Calculated properties

formula	symmetry	case	theory	remark	result
InGaZnO<sub>4</sub> in a low-density amorphous state at 5.53 g/cm³	-	O atom (bonded to 2 In and 1 Ga; 2.39 Å from the defect) at an O vacancy (charge +2; the missing O was bonded to 1 In, 1 Ga and 1 Zn; nearest metals Ga at 2.0 Å, Zn at 2.1 Å, In at 2.3 Å, Ga at 2.6 Å and Ga at 3.3 Å)	r2SCAN	such values missed their lab check; a learned potential made the glass; includes a lasting rearrangement of the glass	C_Q (e²qQ/h) of ¹⁷O 5.65 MHz; asymmetry η<sub>Q</sub> of the quadrupole coupling tensor 0.36
alpha-quartz SiO2	P3221	B on Si's site next to interstitial F, charge -1, spin 1/2, about C1 symmetry, nucleus: B with 3 O at 1.36 to 1.37 Å, part of the defect, 3.24 Å from the atom with the most spin	r2SCAN on HSE06 geometries	-	C<sub>Q</sub>(¹¹B) 3.33 MHz; net unpaired spin inside the atomic Voronoi polyhedron 0.000 electrons